First-principles data

LAK ΔSCF on r2SCAN geometries predicts that a Ga atom (neighbours O at 1.91, 1.92, 1.94, 1.95 and 1.99 Å; nearest metal Ga at 2.92 Å; 2.41 Å from the defect) at interstitial H (charge +1; as a hydroxyl; nearest metals Ga at 2.4 Å, Ga at 2.4 Å, Ga at 2.7 Å, Ga at 2.8 Å and Ga at 3.0 Å) in amorphous In-Ga oxide (In:Ga = 1:2) (remark: not checked against measurements; a learned potential made the glass; includes a lasting rearrangement of the glass; without the cell's charged background, about 0.2 eV higher per unit of positive charge) has a core-electron binding energy shift ΔCEBE of Ga 2p from the Ga mean in the defect-free film of -0.10 eV.
LAK ΔSCF on r2SCAN geometries predicts that a Ga atom (neighbours O at 1.86, 1.86 and 1.89 Å; H at 1.57 Å; nearest metal In at 2.97 Å; 1.57 Å from the defect) at an O vacancy holding one H (charge +1; as H on metal; the missing O was bonded to 2 In and 1 Ga; nearest metals Ga at 1.7 Å, In at 2.1 Å, Zn at 3.3 Å, In at 3.4 Å and In at 3.6 Å) in low-density amorphous structure of InGaZnO₄ at 4.75 grams per cubic centimetre (remark: not checked against measurements; a learned potential made the glass; includes a lasting rearrangement of the glass; without the cell's charged background, about 0.2 eV higher per unit of positive charge) has a core-electron binding energy shift ΔCEBE of Ga 2p from the Ga mean in the defect-free film of -0.09 eV.
LAK ΔSCF on r2SCAN geometries predicts that a Ga atom (neighbours O at 1.84, 1.87 and 1.94 Å; H at 1.61 Å; nearest metal Ga at 2.96 Å; 1.61 Å from the defect) at an O vacancy holding one H (charge +1; as H on metal; the missing O was bonded to 1 In and 2 Ga; nearest metals Ga at 1.7 Å, In at 2.0 Å, Ga at 2.8 Å, Ga at 2.9 Å and Ga at 3.3 Å) in amorphous In-Ga-Zn-O (In:Ga:Zn = 2:3:1) (remark: not checked against measurements; a learned potential made the glass; without the cell's charged background, about 0.2 eV higher per unit of positive charge) has a core-electron binding energy shift ΔCEBE of Ga 2p from the Ga mean in the defect-free film of 0.21 eV.
PBEsol ΔSCF on r2SCAN geometries predicts that a phosphorus interstitial in GaP (charge +1, atom: Ga with 3 P at 2.22 to 2.26 Å, 2.2 Å from the defect) (remark: such values missed their lab check, which had only other elements) has a Ga 2p XPS chemical shift relative to the defect-free host of 0.54 eV.
r2SCAN ΔSCF predicts that a Ga atom (with a share of the trapped electrons; neighbours O at 1.85, 1.85 and 1.86 Å; nearest metal In at 2.67 Å; 1.6 Å from the defect) at an O vacancy (charge 0; the missing O was bonded to 2 In, 1 Ga and 1 Zn; nearest metals In at 1.4 Å, Ga at 1.6 Å, In at 2.5 Å, Zn at 2.6 Å and Ga at 3.7 Å) in amorphous In-Ga-Zn-O (In:Ga:Zn = 1:3:2) (remark: not checked against measurements; a learned potential made the glass) has a core-electron binding energy shift ΔCEBE of Ga 2p from the Ga mean in the defect-free film of -0.50 eV.
LAK ΔSCF on r2SCAN geometries gives a Ga atom (neighbours O at 1.81, 1.83 and 1.86 Å; H at 1.66 Å; nearest metal Zn at 3.02 Å; 1.63 Å from the defect) at an O vacancy holding one H (charge +1; as H on metal; the missing O was bonded to 1 In, 1 Ga and 1 Zn; nearest metals Ga at 1.6 Å, Zn at 2.0 Å, In at 2.4 Å, Zn at 3.5 Å and Zn at 3.7 Å) in amorphous In-Ga-Zn-O (In:Ga:Zn = 2:1:2) (remark: not checked against measurements; a learned potential made the glass; without the cell's charged background, about 0.2 eV higher per unit of positive charge) a core-electron binding energy shift ΔCEBE of Ga 2p from the Ga mean in the defect-free film of 0.40 eV.
HSE06 ΔSCF on r2SCAN geometries predicts that the metal atom (of those within 4 Å) whose 1s level changes most at interstitial H (charge +1) in amorphous gallium zinc oxide with an atomic Ga:Zn ratio of 1:2 (remark: not checked against measurements; a learned potential made the glass; without the cell's charged background, about 0.2 eV higher per unit of positive charge; most sites include a lasting rearrangement of the glass) has a mean Ga 2p core-level binding-energy shift over 5 Ga sites (relative to the Ga mean in the defect-free film) of 0.14 eV, a min. ΔBE(Ga 2p) (5 Ga sites, vs. mean Ga BE of the defect-free film) of -0.14 eV and a highest Ga 2p core-level shift among 5 Ga sites, relative to the mean Ga 2p binding energy of the defect-free film of 0.47 eV.
r2SCAN ΔSCF predicts that a Ga atom (neighbours O at 1.83, 1.85, 1.87 and 1.87 Å; nearest metal Zn at 2.87 Å; 2.39 Å from the defect) at interstitial H (charge +1; as a hydroxyl; nearest metals Ga at 2.4 Å, Zn at 2.7 Å, In at 2.7 Å, Ga at 2.8 Å and In at 3.0 Å) in amorphous In-Ga-Zn-O (In:Ga:Zn = 1:2:1) (remark: not checked against measurements; a learned potential made the glass; without the cell's charged background, about 0.2 eV higher per unit of positive charge) has a core-electron binding energy shift ΔCEBE of Ga 2p from the Ga mean in the defect-free film of 0.84 eV.
PBEsol ΔSCF on r2SCAN geometries gives interstitial Ga in β-Ga2O3 in C2/m (charge +3, on the Ga site with 6 O at 1.94 to 2.08 Å, atom: Ga with 4 O at 1.81 to 1.89 Å and 1 Ga at 2.58 Å, part of the defect) (remark: such values missed their lab check, which had only other elements) a Ga 2p core-level shift with respect to the site-averaged pristine bulk value of 1.53 eV.
r2SCAN ΔSCF predicts that a Ga atom (with a share of the trapped electrons; neighbours O at 1.88, 1.91 and 1.95 Å; nearest metal Ga at 2.56 Å; 1.7 Å from the defect) at an O vacancy (charge 0; the missing O was bonded to 1 In and 2 Ga; nearest metals Ga at 1.7 Å, Ga at 1.7 Å, In at 2.5 Å, In at 2.9 Å and Ga at 3.2 Å) in amorphous indium gallium oxide with an atomic In:Ga ratio of 1:1 (remark: not checked against measurements; a learned potential made the glass) has a core-electron binding energy shift ΔCEBE of Ga 2p from the Ga mean in the defect-free film of -0.57 eV.
HSE06 ΔSCF gives a Ga atom (bonded to 4 O at 1.78 to 1.88 Å; 2.3 Å into the amorphous InGaZnO4 from the interface) in a stack of amorphous InGaZnO₄ with an amorphous SiO₂ overlayer (model #2) (remark: atoms' shifts narrowly missed their lab check; one small model of the interface) a Ga 2p core-level shift with respect to the mean binding energy in the a-InGaZnO₄ interior of -0.07 eV.
r2SCAN ΔSCF predicts that a Ga atom (neighbours O at 1.82, 1.83, 1.86 and 1.91 Å; nearest metal Zn at 3.00 Å) in amorphous In-Ga-Zn-O (In:Ga:Zn = 2:2:1) (pristine structure from quench run 8) (remark: not checked against measurements; a learned potential made the glass) has a core-electron binding energy shift ΔCEBE of Ga 2p from the Ga mean in the defect-free film of 0.07 eV.